Relaxed structures from a DFT study of these cases:
- MoO2Cl2 adsorbed on a full inhibitor layer of 3-hexyne (bound by hexyne + H* → C6H11*; 2.7 per nm²) on amorphous WO3 with 4.1 OH per nm² (a model of tungsten's native oxide)
- the reaction O-H* + MoO2Cl2 → O-MoO2Cl* + HCl at a full inhibitor layer of 3-hexyne (bound by hexyne + H* → C6H11*; 2.7 per nm²) on amorphous WO3 with 4.1 OH per nm² (a model of tungsten's native oxide)
- the reaction O-[C6H11]* + MoO2Cl2 → O-MoOCl2(O[C6H11])* at a full inhibitor layer of 3-hexyne (bound by hexyne + H* → C6H11*; 2.7 per nm²) on amorphous WO3 with 4.1 OH per nm² (a model of tungsten's native oxide)
- MoO2Cl2 adsorbed on a full inhibitor layer of 3-hexyne (bound by hexyne + H* → C6H11*; 2.7 per nm²), less one molecule per cell, on amorphous WO3 with 4.1 OH per nm² (a model of tungsten's native oxide)
- the reaction O-H* + MoO2Cl2 → O-MoO2Cl* + HCl at a full inhibitor layer of 3-hexyne (bound by hexyne + H* → C6H11*; 2.7 per nm²), less one molecule per cell, on amorphous WO3 with 4.1 OH per nm² (a model of tungsten's native oxide)
- the reaction O-[C6H11]* + MoO2Cl2 → O-MoOCl2(O[C6H11])* at a full inhibitor layer of 3-hexyne (bound by hexyne + H* → C6H11*; 2.7 per nm²), less one molecule per cell, on amorphous WO3 with 4.1 OH per nm² (a model of tungsten's native oxide)

They can include metastable forms and reference structures, such as a clean host or a free molecule. Learned potentials proposed many of the starting structures, and made any amorphous part.

A slab (C18Cl2H36MoO77W24), relaxed in r2SCAN+rVV10 with the first 41 atoms held:
158
Lattice="13 0 0 -6.5 11.2583 0 0 0 27.5" pbc="T T F"
O 9.265 6.312 6
O 4.03 7.802 6.834
O 5.083 1.396 6.901
O 6.802 7.093 6.995
W 8.525 6.497 7.505
O 9.619 2.319 7.848
W 5.19 7.299 7.954
O -4.59 11.031 8.09
O 8.461 4.839 8.161
O -3.351 7.589 8.39
W 5.209 1.922 8.495
O -0.436 8.037 8.541
O 4.078 3.421 8.591
O 6.772 2.964 8.651
O 0 2.267 8.779
O 4.562 5.848 8.786
O 1.914 5.646 9.039
W 8.707 3.062 9.056
O 5.324 8.605 9.173
O 6.236 0.538 9.312
O -2.498 9.727 9.434
O 3.776 1.086 9.534
O 7.17 6.813 9.628
W -1.751 8.041 9.59
W 3.143 4.679 9.686
W -3.952 10.958 9.659
O -5.116 9.355 10.006
O -2.032 6.262 10.066
O 8.383 1.628 10.191
O 9.856 3.882 10.182
O 2.038 3.284 10.321
W 0.402 2.379 10.407
O 1.269 0.734 10.642
W 6.707 8.163 10.662
O -0.513 4.042 10.75
W 7.045 0.512 11.014
O 11.819 1.503 11.228
O 2.555 7.682 11.188
O 1.342 10.29 11.179
O 3.686 5.254 11.291
O -0.996 8.367 11.286
O 5.675 9.821 11.334
W -1.943 4.939 11.45
O 5.281 7.276 11.625
O 5.362 0.202 11.723
O -3.5 10.397 11.774
O 9.233 5.753 11.987
O 7.742 7.901 12.201
W 5.113 11.238 12.22
O -1.012 6.101 12.437
W 3.587 7.034 12.359
O 7.285 1.595 12.556
O 3.222 1.693 12.623
O 3.462 10.992 12.741
O 10.576 3.755 12.795
W 3.888 0.16 12.929
O 0.631 2.824 12.86
W -0.707 8.176 13.169
W 8.747 6.792 13.357
O -2.711 7.697 13.425
O 1.011 8.672 13.353
O 2.361 6.049 13.481
O 3.628 8.467 13.544
O 12.611 0.013 13.664
O -1.359 9.712 13.659
O 7.228 5.906 14.03
O 4.624 5.851 14.082
O 5.3 0.949 14.206
W 6.856 1.81 14.401
O 6.158 3.475 14.362
O 8.647 2.78 14.515
W 0.725 3.279 14.529
W 2.459 9.739 14.456
O -3.674 10.898 14.52
O 1.424 11.188 14.489
O 9.652 5.45 14.569
O 2.638 3.485 14.677
W 10.167 3.694 14.718
O 10.948 1.809 14.794
O -0.9 4.093 14.768
O -0.548 7.144 14.801
O 8.23 8.174 14.899
H -1.339 6.616 14.986
W 3.156 5.253 15.06
H 0.524 5.867 15.213
O 4.012 10.455 15.333
O 1.136 5.103 15.381
O 0.436 1.829 15.53
W 6.232 5.181 15.463
W -4.59 9.792 15.623
W 11.805 0.499 15.695
O 1.954 8.831 15.824
O 4.51 4.531 16.126
O 6.801 10.523 16.06
O 6.933 1.581 16.239
H 2.491 7.404 16.292
O 6.068 6.787 16.402
O 7.402 4.489 16.484
O 2.948 6.53 16.475
O 10.256 3.798 16.573
H -2.5 6.296 16.621
H 4.625 0.795 16.695
O -3.679 9.622 17.056
C 6.637 0.827 17.338
O 11.434 0.85 17.317
H -1.193 8.468 17.288
H 4.949 8.814 17.303
H 8.381 6.447 17.384
C -2.115 5.832 17.526
H 0.157 7.351 17.451
C 6.538 7.483 17.478
C 5.17 0.807 17.643
C -2.196 4.497 17.613
H 8.65 0.422 17.674
C 5.85 8.571 17.861
C 7.635 0.276 18.038
H 5.02 2.952 17.974
C -0.671 7.816 17.99
C 7.777 6.96 18.132
H -1.587 11.14 18.158
Cl 1.449 4.573 18.317
H -1.093 2.883 18.396
C 4.75 2.021 18.476
H 8.363 7.818 18.464
H 3.67 2.026 18.635
H 9.463 2.332 18.648
C -1.613 6.766 18.571
O 2.71 7.91 18.64
H 6.432 10.452 18.616
O 4.541 5.848 18.689
C -1.805 3.63 18.76
H -0.252 8.433 18.781
Mo 2.925 6.252 18.875
H 7.044 5.099 18.995
H -2.467 7.284 19.026
C 6.201 9.454 19.007
H 1.428 9.782 19.186
C 7.529 6.021 19.314
C 0.964 10.766 19.305
H 5.243 2.006 19.45
C 10.004 2.917 19.391
H -1.122 6.217 19.376
H -1.284 4.234 19.501
H 7.1 9.098 19.514
H 4.147 9.937 19.508
H -0.096 10.601 19.507
H 9.305 3.628 19.832
H 8.483 5.763 19.779
C 5.053 9.595 20.009
H 6.896 6.495 20.065
H 10.347 2.24 20.173
H 9.182 0.309 20.367
C 8.107 0.2 20.51
H 4.827 8.642 20.491
H 7.688 1.197 20.662
H 5.311 10.318 20.785
Cl 2.609 6.079 21.113
H 1.447 10.872 21.416

A slab (C18Cl2H36MoO77W24), relaxed in r2SCAN+rVV10 with the first 41 atoms held:
158
Lattice="13 0 0 -6.5 11.2583 0 0 0 27.5" pbc="T T F"
O 9.265 6.312 6
O 4.03 7.802 6.834
O 5.083 1.396 6.901
O 6.802 7.093 6.995
W 8.525 6.497 7.505
O 9.619 2.319 7.848
W 5.19 7.299 7.954
O -4.59 11.031 8.09
O 8.461 4.839 8.161
O -3.351 7.589 8.39
W 5.209 1.922 8.495
O -0.436 8.037 8.541
O 4.078 3.421 8.591
O 6.772 2.964 8.651
O 0 2.267 8.779
O 4.562 5.848 8.786
O 1.914 5.646 9.039
W 8.707 3.062 9.056
O 5.324 8.605 9.173
O 6.236 0.538 9.312
O -2.498 9.727 9.434
O 3.776 1.086 9.534
O 7.17 6.813 9.628
W -1.751 8.041 9.59
W 3.143 4.679 9.686
W -3.952 10.958 9.659
O -5.116 9.355 10.006
O -2.032 6.262 10.066
O 8.383 1.628 10.191
O 9.856 3.882 10.182
O 2.038 3.284 10.321
W 0.402 2.379 10.407
O 1.269 0.734 10.642
W 6.707 8.163 10.662
O -0.513 4.042 10.75
W 7.045 0.512 11.014
O 11.819 1.503 11.228
O 2.555 7.682 11.188
O 1.342 10.29 11.179
O 3.686 5.254 11.291
O -0.996 8.367 11.286
O 5.685 9.831 11.335
W -1.941 4.942 11.448
O 5.277 7.292 11.631
O 5.367 0.201 11.721
O -3.495 10.389 11.756
O 9.236 5.756 11.98
O 7.748 7.906 12.198
W 5.125 11.242 12.228
O -1.016 6.1 12.445
W 3.577 7.029 12.366
O 7.291 1.613 12.552
O 3.214 1.688 12.604
O 3.474 10.991 12.745
O 0.631 2.808 12.849
O 10.568 3.75 12.795
W 3.878 0.157 12.919
W -0.708 8.179 13.176
O 2.342 6.032 13.447
W 8.746 6.791 13.351
O -2.714 7.697 13.433
O 1.005 8.688 13.365
O 3.6 8.463 13.566
O 12.618 0.005 13.68
O -1.369 9.715 13.655
O 4.623 5.834 14.041
O 7.215 5.906 14.007
O 5.291 0.938 14.182
W 6.838 1.804 14.383
O 6.151 3.469 14.364
W 0.741 3.265 14.518
W 2.464 9.763 14.463
O -3.7 10.877 14.484
O 1.431 11.218 14.46
O 8.651 2.787 14.555
O 2.622 3.494 14.64
O 9.638 5.445 14.554
W 10.174 3.699 14.712
O -0.892 4.079 14.744
O 10.949 1.806 14.826
O -0.546 7.183 14.827
O 8.209 8.159 14.901
W 3.151 5.286 15.052
H -1.335 6.67 15.063
H 0.519 5.845 15.25
O 4.015 10.463 15.35
O 1.134 5.089 15.414
W 6.217 5.183 15.433
O 0.457 1.805 15.523
W -4.591 9.779 15.613
W 11.827 0.497 15.706
O 1.91 8.915 15.856
O 4.505 4.531 16.121
O 6.8 10.478 16.096
O 6.919 1.553 16.228
H 2.406 7.467 16.218
O 2.976 6.651 16.266
O 5.998 6.78 16.374
O 7.398 4.524 16.466
H -1.105 10.959 16.496
O 10.326 3.868 16.582
O 3.611 1.539 16.674
H -2.673 6.405 16.656
O -3.655 9.588 17.028
H 0.12 9.819 17.011
C 7.183 0.604 17.173
O 11.501 0.864 17.335
C -1.948 5.971 17.338
C -0.351 10.774 17.263
C -1.884 4.634 17.405
H 8.291 6.591 17.378
H 4.628 8.582 17.388
C 6.357 7.437 17.513
O 2.129 3.601 17.599
H -1.038 7.856 17.616
H 8.907 1.624 17.69
H -0.514 3.064 17.773
C 8.301 0.745 17.892
C 5.537 8.402 17.956
Mo 3.136 2.337 18.067
C -1.131 6.916 18.167
C 7.642 7.003 18.151
C -1.043 3.834 18.342
H -0.114 6.528 18.287
H 8.148 7.888 18.541
H -1.889 10.008 18.578
C -1.026 10.671 18.631
H 3.347 10.869 18.746
H -0.288 4.485 18.783
H 1.783 10.077 18.806
H 6.981 5.072 18.893
C 2.282 11.043 18.925
H 5.134 0.391 18.978
H 10.362 2.525 18.993
H 5.597 10.262 18.96
Cl 4.89 3.157 19.213
C 5.749 9.202 19.194
Cl 1.89 0.931 19.305
C 7.469 5.97 19.266
C 11.125 3.162 19.435
H -2.731 7.636 19.448
H -0.344 10.294 19.393
C -1.736 7.199 19.545
H 6.778 9.103 19.548
H 8.446 5.681 19.66
H 3.746 8.857 19.973
H -1.242 2.536 20.065
H 10.631 3.905 20.064
H -1.827 6.279 20.125
H 6.873 6.375 20.086
H -1.114 7.898 20.107
C 4.781 8.792 20.312
C 8.602 0.301 20.357
H 9.134 1.242 20.501
H 7.549 0.48 20.579
H 4.963 7.762 20.622
H 2.489 10.839 21.081
H 4.896 9.441 21.182

A slab (C18H36O75W24), relaxed in r2SCAN+rVV10 with the first 41 atoms held:
153
Lattice="13 0 0 -6.5 11.2583 0 0 0 30" pbc="T T F"
O 9.265 6.312 6
O 4.03 7.802 6.834
O 5.083 1.396 6.901
O 6.802 7.093 6.995
W 8.525 6.497 7.505
O 9.619 2.319 7.848
W 5.19 7.299 7.954
O -4.59 11.031 8.09
O 8.461 4.839 8.161
O -3.351 7.589 8.39
W 5.209 1.922 8.495
O -0.436 8.037 8.541
O 4.078 3.421 8.591
O 6.772 2.964 8.651
O 0 2.267 8.779
O 4.562 5.848 8.786
O 1.914 5.646 9.039
W 8.707 3.062 9.056
O 5.324 8.605 9.173
O 6.236 0.538 9.312
O -2.498 9.727 9.434
O 3.776 1.086 9.534
O 7.17 6.813 9.628
W -1.751 8.041 9.59
W 3.143 4.679 9.686
W -3.952 10.958 9.659
O -5.116 9.355 10.006
O -2.032 6.262 10.066
O 8.383 1.628 10.191
O 9.856 3.882 10.182
O 2.038 3.284 10.321
W 0.402 2.379 10.408
O 1.269 0.734 10.642
W 6.707 8.163 10.662
O -0.513 4.042 10.75
W 7.045 0.512 11.014
O 11.819 1.503 11.228
O 2.555 7.682 11.188
O 1.342 10.29 11.179
O 3.686 5.254 11.291
O -0.996 8.367 11.286
O 5.691 9.832 11.333
W -1.938 4.944 11.446
O 5.265 7.302 11.634
O 5.372 0.201 11.734
O -3.494 10.394 11.775
O 9.236 5.75 11.972
O 7.747 7.905 12.193
W 5.121 11.24 12.224
O -1.015 6.104 12.44
W 3.569 7.026 12.374
O 7.291 1.634 12.537
O 3.228 1.685 12.622
O 3.47 10.987 12.731
O 10.585 3.752 12.797
W 3.887 0.152 12.936
O 0.645 2.788 12.851
W -0.708 8.183 13.176
W 8.758 6.796 13.339
O -2.715 7.721 13.391
O 1.008 8.697 13.359
O 2.329 6.019 13.47
O 3.584 8.455 13.579
O 12.602 0.01 13.683
O -1.357 9.724 13.669
O 4.633 5.832 14.026
O 7.232 5.911 13.998
O 5.309 0.959 14.202
O 6.155 3.491 14.349
W 6.857 1.831 14.369
O 1.434 11.236 14.434
O 8.667 2.831 14.533
W 0.759 3.242 14.524
O 9.677 5.476 14.545
W 2.431 9.76 14.462
O -3.675 10.895 14.529
O 2.64 3.489 14.63
W 10.199 3.721 14.712
O -0.854 4.1 14.728
O -0.564 7.181 14.808
O 10.95 1.823 14.853
O 8.222 8.162 14.883
H -1.316 6.591 14.976
W 3.171 5.284 15.056
O 3.996 10.462 15.344
W 6.232 5.198 15.422
O 0.46 1.789 15.52
H 0.546 5.728 15.52
O 1.186 4.993 15.587
W -4.599 9.773 15.615
W 11.809 0.48 15.706
O 1.85 8.946 15.862
O 4.516 4.556 16.124
O 6.78 10.457 16.076
O 6.981 1.602 16.21
O 2.987 6.692 16.223
H 2.386 7.482 16.196
O 7.42 4.536 16.443
O 6.015 6.791 16.369
H -0.988 10.63 16.476
O 10.356 3.918 16.574
H -2.565 6.452 16.672
H 4.433 1.569 16.904
O -3.701 9.559 17.05
C 7.067 0.64 17.174
O 11.491 0.826 17.343
C -1.833 4.651 17.41
C -1.855 5.991 17.355
H 4.631 8.578 17.363
C -0.725 11.182 17.388
H 9.035 1.17 17.513
H 8.275 6.561 17.451
C 6.343 7.42 17.534
H -0.58 7.666 17.491
C 4.65 0.903 17.74
C 8.239 0.488 17.798
H -0.561 3 17.769
H 3.742 0.357 17.991
C 5.515 8.384 17.966
C -1.015 6.921 18.17
C 7.589 6.94 18.212
H -0.599 10.444 18.182
C -1.045 3.794 18.343
H 4.932 1.522 18.595
H -0.176 6.386 18.62
H 3.043 10.315 18.609
H 8.084 7.792 18.679
H -0.258 4.389 18.806
H 6.766 5.022 18.841
H -2.596 8.26 18.816
H 1.352 9.89 18.784
C 2.054 10.726 18.837
H 10.225 2.644 18.956
H 5.459 10.206 19.034
C 5.675 9.151 19.232
C 7.34 5.848 19.257
C -1.805 7.654 19.257
C 11.062 3.168 19.416
H 8.292 5.447 19.61
H 6.706 9.099 19.589
H -1.15 8.316 19.828
H -1.376 2.448 20.011
H -2.26 6.945 19.953
H 3.695 8.645 19.989
H 10.662 3.936 20.081
H 6.796 6.249 20.114
C 8.567 0.053 20.252
H 9.287 0.869 20.328
C 4.73 8.643 20.331
H 7.584 0.451 20.509
H 4.979 7.619 20.613
H 2.335 10.552 20.989
H 4.797 9.273 21.22

A slab (C18H36O75W24), relaxed in r2SCAN+rVV10 with the first 41 atoms held:
153
Lattice="13 0 0 -6.5 11.2583 0 0 0 30" pbc="T T F"
O 9.265 6.312 6
O 4.03 7.802 6.834
O 5.083 1.396 6.901
O 6.802 7.093 6.995
W 8.525 6.497 7.505
O 9.619 2.319 7.848
W 5.19 7.299 7.954
O -4.59 11.031 8.09
O 8.461 4.839 8.161
O -3.351 7.589 8.39
W 5.209 1.922 8.495
O -0.436 8.037 8.541
O 4.078 3.421 8.591
O 6.772 2.964 8.651
O 0 2.267 8.779
O 4.562 5.848 8.786
O 1.914 5.646 9.039
W 8.707 3.062 9.056
O 5.324 8.605 9.173
O 6.236 0.538 9.312
O -2.498 9.727 9.434
O 3.776 1.086 9.534
O 7.17 6.813 9.628
W -1.751 8.041 9.59
W 3.143 4.679 9.686
W -3.952 10.958 9.659
O -5.116 9.355 10.006
O -2.032 6.262 10.066
O 8.383 1.628 10.191
O 9.856 3.882 10.182
O 2.038 3.284 10.321
W 0.402 2.379 10.408
O 1.269 0.734 10.642
W 6.707 8.163 10.662
O -0.513 4.042 10.75
W 7.045 0.512 11.014
O 11.819 1.503 11.228
O 2.555 7.682 11.188
O 1.342 10.29 11.179
O 3.686 5.254 11.291
O -0.996 8.367 11.286
O 5.687 9.833 11.328
W -1.936 4.947 11.438
O 5.269 7.301 11.634
O 5.37 0.196 11.732
O -3.497 10.386 11.773
O 9.241 5.761 11.961
O 7.751 7.903 12.189
W 5.121 11.239 12.224
O -1.014 6.103 12.443
W 3.57 7.023 12.371
O 7.287 1.615 12.553
O 3.233 1.675 12.628
O 3.47 10.982 12.738
O 0.655 2.784 12.814
O 10.568 3.745 12.775
W 3.887 0.139 12.937
W -0.705 8.169 13.183
W 8.758 6.792 13.337
O -2.712 7.71 13.42
O 1.009 8.685 13.369
O 2.328 6.021 13.454
O 3.592 8.452 13.583
O -1.357 9.712 13.659
O 6.111 11.255 13.677
O 4.629 5.815 14.006
O 7.229 5.896 13.981
O 5.302 0.931 14.221
O 6.157 3.47 14.345
W 6.849 1.799 14.387
O 8.665 2.807 14.534
W 0.759 3.243 14.488
O 9.662 5.454 14.527
W 2.448 9.758 14.463
O -3.685 10.877 14.526
O 1.436 11.228 14.463
O 2.638 3.48 14.617
W 10.193 3.702 14.683
O -0.856 4.088 14.693
O 10.959 1.819 14.804
O -0.555 7.186 14.834
O 8.182 8.16 14.862
W 3.172 5.273 15.043
H -1.345 6.685 15.095
O 4.001 10.478 15.345
W 6.237 5.176 15.4
H 0.543 5.756 15.404
O 0.465 1.79 15.491
O 1.172 5.011 15.52
W -4.622 9.762 15.608
W 11.815 0.503 15.703
O 1.885 8.944 15.871
O 4.512 4.536 16.107
O 6.768 10.467 16.093
O 6.977 1.641 16.225
O 2.984 6.668 16.223
H 2.393 7.465 16.203
O 5.988 6.777 16.325
O 10.357 3.918 16.545
O 7.406 4.533 16.458
H -3.087 6.392 16.823
H -0.24 10.512 16.803
H 4.64 8.735 16.918
O -3.724 9.513 17.035
O 11.478 0.902 17.322
H 4.526 0.998 17.296
C -1.883 4.77 17.318
C 7.278 1.012 17.392
H -0.381 3.284 17.427
C -2.21 6.068 17.378
H -1.294 7.97 17.542
C 6.037 7.354 17.559
C -0.154 11.142 17.695
H 8.768 2.404 17.75
C 5.248 8.417 17.759
H 7.813 6.299 18.049
C 4.966 0.406 18.102
C 8.257 1.529 18.145
C -0.79 4.072 18.063
C -1.503 7.109 18.187
H 0.019 4.776 18.264
H -2.211 10.84 18.321
H -0.537 6.737 18.535
H 0.27 10.519 18.484
H 5.85 4.792 18.607
C 6.927 6.687 18.559
H 2.934 9.516 18.673
H 5.322 10.191 18.919
H 5.044 1.045 18.985
H -3.276 8.018 19.043
C 5.04 9.139 19.041
H 10.901 2.748 19.162
C 6.222 5.547 19.3
H 7.277 7.436 19.271
C -1.291 3.449 19.366
C -2.334 7.587 19.382
C 3.563 9.069 19.447
H 9.717 0.867 19.527
C 8.642 1.078 19.511
H 3.247 8.032 19.577
H 8.138 0.147 19.775
H 5.667 8.726 19.834
H -0.49 2.899 19.862
H 5.374 5.928 19.873
H -1.796 8.356 19.942
H -1.659 4.218 20.047
H 6.912 5.055 19.988
H -2.556 6.76 20.059
H 8.796 3.099 20.301
H 3.387 9.606 20.381
C 8.322 2.15 20.558
H 7.245 2.323 20.614
H 8.675 1.85 21.546

A slab (C18Cl2H36MoO77W24), relaxed in r2SCAN+rVV10 with the first 41 atoms held:
158
Lattice="13 0 0 -6.5 11.2583 0 0 0 27.5" pbc="T T F"
O 9.265 6.312 6
O 4.03 7.802 6.834
O 5.083 1.396 6.901
O 6.802 7.093 6.995
W 8.525 6.497 7.505
O 9.619 2.319 7.848
W 5.19 7.299 7.954
O -4.59 11.031 8.09
O 8.461 4.839 8.161
O -3.351 7.589 8.39
W 5.209 1.922 8.495
O -0.436 8.037 8.541
O 4.078 3.421 8.591
O 6.772 2.964 8.651
O 0 2.267 8.779
O 4.562 5.848 8.786
O 1.914 5.646 9.039
W 8.707 3.062 9.056
O 5.324 8.605 9.173
O 6.236 0.538 9.312
O -2.498 9.727 9.434
O 3.776 1.086 9.534
O 7.17 6.813 9.628
W -1.751 8.041 9.59
W 3.143 4.679 9.686
W -3.952 10.958 9.659
O -5.116 9.355 10.006
O -2.032 6.262 10.066
O 8.383 1.628 10.191
O 9.856 3.882 10.182
O 2.038 3.284 10.321
W 0.402 2.379 10.407
O 1.269 0.734 10.642
W 6.707 8.163 10.662
O -0.513 4.042 10.75
W 7.045 0.512 11.014
O 11.819 1.503 11.228
O 2.555 7.682 11.188
O 1.342 10.29 11.179
O 3.686 5.254 11.291
O -0.996 8.367 11.286
O 5.692 9.814 11.337
W -1.945 4.935 11.458
O 5.276 7.275 11.629
O 5.352 0.207 11.718
O -3.508 10.398 11.755
O 9.234 5.74 11.982
O 7.733 7.879 12.202
W 5.127 11.234 12.22
O -1.018 6.105 12.446
W 3.582 7.031 12.355
O 7.272 1.604 12.551
O 3.201 1.674 12.712
O 3.48 10.983 12.715
O 10.599 3.758 12.817
W 3.878 0.129 12.939
O 0.71 2.95 12.956
W -0.71 8.165 13.166
O 2.321 6.045 13.43
W 8.747 6.777 13.356
O -2.737 7.708 13.408
O 1.004 8.636 13.368
O 3.613 8.427 13.58
O -1.357 9.706 13.64
O 12.608 0.018 13.676
O 7.219 5.848 14.011
O 4.622 5.754 14.122
O 5.303 0.886 14.198
W 6.853 1.732 14.405
O 6.117 3.404 14.443
O 1.434 11.197 14.428
O 8.613 2.78 14.5
W 2.45 9.717 14.493
O -3.677 10.795 14.505
W 0.709 3.302 14.647
O 9.645 5.445 14.565
W 10.134 3.673 14.738
O 10.897 1.784 14.839
O -0.62 7.167 14.826
O -0.945 4.04 14.877
O 8.185 8.106 14.904
H -1.425 6.657 15.008
O 2.583 3.493 15.114
W 3.068 5.382 15.053
H 0.426 5.947 15.161
O 4.013 10.427 15.346
W 6.26 5.124 15.431
O 1.05 5.194 15.354
O 0.401 1.774 15.524
W -4.61 9.724 15.63
W 11.806 0.477 15.704
O 1.874 8.908 15.861
O 6.784 10.457 16.066
O 6.97 1.455 16.248
O 4.538 4.41 16.299
O 3.041 6.563 16.295
O 6.009 6.701 16.404
O 7.455 4.486 16.456
H -1.106 10.849 16.493
O 3.861 1.453 16.601
O 10.171 3.79 16.602
H -2.575 6.319 16.585
C 7.224 0.445 17.14
O -3.718 9.509 17.066
H 0.055 9.697 17.128
H 4.847 8.729 17.198
O 11.477 0.832 17.335
Mo 3.778 2.965 17.325
H 0.074 7.457 17.307
C -0.373 10.689 17.286
C -2.175 5.861 17.483
C 6.37 7.366 17.538
H 9.082 1.275 17.575
C -2.254 4.527 17.599
H 8.254 6.387 17.683
C 8.404 0.448 17.768
C 5.685 8.481 17.845
H 3.172 6.49 18.006
Cl 1.679 3.18 18.169
C 7.477 6.774 18.346
C -0.109 7.03 18.295
H 3.291 10.213 18.32
H -1.452 2.762 18.437
H 0.459 6.1 18.364
C -1.603 6.771 18.522
H -2.148 7.718 18.488
O 4.801 2.856 18.649
C -1.064 10.748 18.65
H 6.582 4.817 18.728
H 1.637 9.821 18.729
H -1.901 10.051 18.675
C 2.358 10.64 18.706
C -1.822 3.727 18.786
H 5.602 10.378 18.766
H 5.053 0.489 18.853
H 7.931 7.577 18.932
H 0.282 7.72 19.046
C 6.008 9.39 18.987
H 7.093 9.515 19.064
H 9.174 3.068 19.331
H -0.986 4.242 19.264
C 6.995 5.659 19.281
Cl 3.35 6.114 19.251
H -1.753 6.355 19.521
H -0.372 10.492 19.453
C 10.051 3.519 19.799
H 7.828 5.286 19.875
H 6.222 6.021 19.956
H 9.941 0.623 20.114
C 2.609 11.177 20.117
H 9.75 4.472 20.234
H 4.392 8.719 20.282
C 5.461 8.923 20.342
H 8.228 0.44 20.497
H 10.379 2.868 20.61
H 5.951 8.007 20.672
H 2.853 10.367 20.806
H 5.627 9.692 21.098

A slab (C18ClH35MoO77W24), relaxed in r2SCAN+rVV10 with the first 41 atoms held:
156
Lattice="13 0 0 -6.5 11.2583 0 0 0 27.5" pbc="T T F"
O 9.265 6.312 6
O 4.03 7.802 6.834
O 5.083 1.396 6.901
O 6.802 7.093 6.995
W 8.525 6.497 7.505
O 9.619 2.319 7.848
W 5.19 7.299 7.954
O -4.59 11.031 8.09
O 8.461 4.839 8.161
O -3.351 7.589 8.39
W 5.209 1.922 8.495
O -0.436 8.037 8.541
O 4.078 3.421 8.591
O 6.772 2.964 8.651
O 0 2.267 8.779
O 4.562 5.848 8.786
O 1.914 5.646 9.039
W 8.707 3.062 9.056
O 5.324 8.605 9.173
O 6.236 0.538 9.312
O -2.498 9.727 9.434
O 3.776 1.086 9.534
O 7.17 6.813 9.628
W -1.751 8.041 9.59
W 3.143 4.679 9.686
W -3.952 10.958 9.659
O -5.116 9.355 10.006
O -2.032 6.262 10.066
O 8.383 1.628 10.191
O 9.856 3.882 10.182
O 2.038 3.284 10.321
W 0.402 2.379 10.407
O 1.269 0.734 10.642
W 6.707 8.163 10.662
O -0.513 4.042 10.75
W 7.045 0.512 11.014
O 11.819 1.503 11.228
O 2.555 7.682 11.188
O 1.342 10.29 11.179
O 3.686 5.254 11.291
O -0.996 8.367 11.286
O 5.705 9.819 11.363
W -1.942 4.936 11.463
O 5.282 7.282 11.635
O 5.353 0.212 11.718
O -3.507 10.402 11.751
O 9.246 5.745 11.973
O 7.752 7.895 12.193
W 5.125 11.242 12.235
O -1.012 6.104 12.445
W 3.579 7.036 12.362
O 7.275 1.604 12.55
O 3.199 1.689 12.69
O 3.474 10.998 12.721
O 10.604 3.762 12.837
W 3.871 0.144 12.932
O 0.687 2.909 13.004
W -0.712 8.178 13.164
W 8.758 6.79 13.341
O 2.29 6.067 13.414
O -2.721 7.714 13.397
O 1.001 8.657 13.371
O 3.601 8.438 13.581
O -1.362 9.718 13.64
O 12.583 0.054 13.706
O 7.206 5.86 13.934
O 4.589 5.755 14.074
O 5.288 0.902 14.195
W 6.841 1.749 14.394
O 6.11 3.422 14.396
O 8.601 2.79 14.505
W 2.434 9.723 14.5
O -3.701 10.82 14.487
O 1.427 11.215 14.451
O 9.629 5.457 14.562
W 0.685 3.272 14.692
W 10.119 3.684 14.755
O -0.62 7.178 14.825
O -0.967 4.018 14.92
O 8.199 8.103 14.894
O 10.864 1.783 14.95
W 3.034 5.378 15.034
H -1.434 6.69 15.024
H 0.397 5.938 15.116
O 2.551 3.476 15.163
O 1.02 5.183 15.314
W 6.237 5.162 15.347
O 4 10.414 15.358
O 0.378 1.761 15.609
W -4.612 9.729 15.614
W 11.786 0.452 15.762
O 1.854 8.917 15.868
O 6.766 10.403 16.075
O 6.92 1.507 16.244
O 4.544 4.415 16.238
O 3.002 6.534 16.274
O 5.927 6.756 16.278
O 7.411 4.566 16.424
H -1.152 10.904 16.507
O 10.125 3.837 16.619
H -2.621 6.375 16.63
O 3.762 1.443 16.653
O -3.703 9.52 17.039
C 7.174 0.51 17.148
H 0.023 9.759 17.125
Mo 3.807 2.996 17.295
H 0.02 7.543 17.276
C -0.415 10.745 17.295
O 11.474 0.733 17.411
H 4.307 8.312 17.358
C -2.193 5.9 17.508
H 8.124 6.581 17.478
C 6.136 7.325 17.499
H 9.033 1.347 17.565
C -2.271 4.564 17.605
C 8.355 0.523 17.772
C 5.188 8.15 17.973
C 7.398 6.94 18.21
Cl 1.814 3.479 18.274
H 0.488 6.183 18.285
C -0.111 7.095 18.262
H 3.199 10.244 18.258
H -1.431 2.786 18.374
C -1.588 6.79 18.545
O 4.894 2.912 18.572
H -2.152 7.727 18.567
H 7.832 7.836 18.661
H -1.938 10.082 18.675
C 2.316 10.716 18.701
C -1.105 10.784 18.659
C -1.787 3.744 18.759
H 1.562 9.932 18.782
H 5.007 0.52 18.874
H 6.739 4.968 18.867
H 0.288 7.787 19.007
H -0.93 4.25 19.207
C 7.185 5.871 19.284
C 5.204 8.727 19.345
H 5.004 9.802 19.3
H 9.239 3.073 19.386
H -1.684 6.342 19.538
H -0.413 10.523 19.462
H 8.141 5.596 19.729
C 10.139 3.512 19.821
H 3.144 8.175 19.785
H 6.186 8.61 19.806
H 10.039 0.677 20.003
C 9.182 0.006 20.079
H 6.534 6.239 20.078
C 4.139 8.045 20.216
H 9.859 4.451 20.298
H 4.329 6.972 20.281
H 8.35 0.569 20.507
H 10.507 2.838 20.595
H 2.943 10.461 20.767
H 4.136 8.457 21.226
